DFT results

Task: estimate the DFT-LDA result for a SrTiO3–CaHfO3 perovskite superlattice with (111) orientation (2 and 2 cation planes in turn, stress-free, space group R3, pseudocubic axes a ≤ b ≤ c, single domain at 0 K and fixed strain) (remark: the same calculation in r2SCAN+rVV10 missed its lab check; the cell is polar, so this may be a frozen ferroelectric's response; omits the quantum motion that keeps real SrTiO3 non-polar).
Answer: lowest principal static permittivity 34.0, middle principal static permittivity 34.7 and highest principal static permittivity 34.8

Q: What does DFT-LDA give for rutile TiO2 with 4 Al for Ti and 2 O vacancies in 12 formula units (one quasi-random cell, stress-free, space group Pm, the ideal rutile cell's axes a ≤ b, single domain at 0 K and fixed strain) (remark: the same calculation in r2SCAN+rVV10 missed its lab check; undoped rutile TiO2 comes out much too soft)?
A: The lowest principal static permittivity is 31.2, the middle principal static permittivity is 36.4 and the highest principal static permittivity is 40.2.

Q: What does DFT-LDA give for perovskite CaTiO3 with 5 Hf for Ti in 8 formula units (one quasi-random cell, stress-free, space group P1, pseudocubic axes a ≤ b ≤ c, single domain at 0 K and fixed strain) (remark: the same calculation in r2SCAN+rVV10 missed its lab check; the cell is polar, so this may be a frozen ferroelectric's response; r2SCAN+rVV10 overestimates undoped CaTiO3's permittivity)?
A: The lowest principal static permittivity is 32.6, the middle principal static permittivity is 36.5 and the highest principal static permittivity is 45.6.

Task: estimate the GGA-PBEsol result for SrTiO3 (perovskite) ((001) film at +2% biaxial strain, space group Ima2, pseudocubic axes a ≤ b, single domain at 0 K and fixed strain) (remark: the same calculation in r2SCAN+rVV10 missed its lab check; the cell is polar, so this may be a frozen ferroelectric's response; omits the quantum motion that keeps real SrTiO3 non-polar).
Answer: lowest principal static permittivity 40.8, middle principal static permittivity 87.4 and highest principal static permittivity 106

Q: What does r2SCAN+rVV10 with PBEsol's Born charges and ε∞ give for a perovskite cell of 8 SrTiO3 units with 5 of its titanium atoms replaced by zirconium (one quasi-random atomic arrangement, lattice vectors frozen at their stress-free values, symmetry P1, pseudo-cubic axes a, b, c from shortest to longest, one domain at 0 K) (remark: this method missed its lab check; the cell is polar, so this may be a frozen ferroelectric's response; omits the quantum motion that keeps real SrTiO3 non-polar)?
A: The lowest principal static permittivity is 41.7, the middle principal static permittivity is 47.1 and the highest principal static permittivity is 77.7.

Task: estimate the DFT-LDA result for rutile TiO2 with 4 Zr for Ti in 8 formula units (one quasi-random cell, stress-free, space group Cm, the ideal rutile cell's axes a ≤ b, single domain at 0 K and fixed strain) (remark: the same calculation in r2SCAN+rVV10 missed its lab check; the cell is polar, so this may be a frozen ferroelectric's response; undoped rutile TiO2 comes out much too soft).
Answer: lowest principal static permittivity 49.5, middle principal static permittivity 115 and highest principal static permittivity 252

Q: What does DFT-LDA give for TiO2:Al,H (rutile, 1 Al_Ti + 1 H_i in 8 f.u.) (lowest-energy configuration found, (110) film under -2% biaxial strain, space group P1, ideal rutile axes with a ≤ b, single domain, constant strain, 0 K) (remark: the same calculation in r2SCAN+rVV10 missed its lab check; the cell is polar, so this may be a frozen ferroelectric's response; undoped rutile TiO2 comes out much too soft)?
A: The lowest principal static permittivity is 40.8, the middle principal static permittivity is 50.6 and the highest principal static permittivity is 77.4.

Task: estimate the DFT-LDA result for rutile TiO2 with 1 Ca for Ti and 1 O vacancy in 8 formula units (lowest arrangement found, stress-free, space group Cm, the ideal rutile cell's axes a ≤ b, single domain at 0 K and fixed strain) (remark: the same calculation in r2SCAN+rVV10 missed its lab check; undoped rutile TiO2 comes out much too soft).
Answer: lowest principal static permittivity 21.4, middle principal static permittivity 34.5 and highest principal static permittivity 47.7

Q: What does DFT-LDA give for (In + Mo)-doped rutile TiO2 (8-f.u. cell, Ti sites substituted with 2 In and 1 Mo) (single-domain Imm2 phase, lowest-energy configuration sampled, clamped at its stress-free lattice, 0 K, parent rutile axes ordered a ≤ b) (remark: the same calculation in r2SCAN+rVV10 missed its lab check; the cell is polar, so this may be a frozen ferroelectric's response; undoped rutile TiO2 comes out much too soft)?
A: The lowest principal static permittivity is 20.2, the middle principal static permittivity is 56.7 and the highest principal static permittivity is 102.

Task: estimate the GGA-PBEsol result for rutile TiO2 with 1 Ti replaced by Mg and 1 oxygen vacancy in a supercell of 8 formula units (lowest-energy config. found, (110) film strained to match MoO2, s.g. P1, ideal rutile axes a ≤ b, monodomain, 0 K, const. strain) (remark: the same calculation in r2SCAN+rVV10 missed its lab check; for one orientation of the dopants; the cell is polar, so this may be a frozen ferroelectric's response; undoped rutile TiO2 comes out much too soft).
Answer: lowest principal static permittivity 37.8, middle principal static permittivity 38.7 and highest principal static permittivity 60.6

Task: estimate the r2SCAN+rVV10 with PBEsol's Born charges and ε∞ result for RP-phase Sr4Hf3O10 (stress-free, space group P21/c, the ideal Ruddlesden-Popper cell's axes a ≤ b, single domain at 0 K and fixed strain) (remark: the Ruddlesden-Popper cell can't hold tilts that may lower it).
Answer: lowest principal static permittivity 18.9, middle principal static permittivity 23.8 and highest principal static permittivity 32.1

Task: estimate the r2SCAN+rVV10 with PBEsol's Born charges and ε∞ result for CaTiO3 (perovskite) ((001) film clamped to the lattice of LaNiO3, space group P21/m, pseudocubic axes a ≤ b, single domain at 0 K and fixed strain) (remark: this method missed its lab check; a very soft mode makes the permittivity uncertain normal to the film; functionals disagree over twofold along one direction; r2SCAN+rVV10 overestimates undoped CaTiO3's permittivity).
Answer: lowest principal static permittivity 330, middle principal static permittivity 349 and highest principal static permittivity 580